According to GGA-PBE, a manganese-on-chromium substitution in CrAl₅ intermetallic in P6₃22, hexagonal (1 of 6 replaced) has a unit-cell edge length a of 4.826 Å, a unit-cell parameter c of 8.747 Å, an avg. dopant–NN distance (12 neighbors) of 2.743 Å and an atomic volume change ΔΩ/Ω_0 of -0.244 %.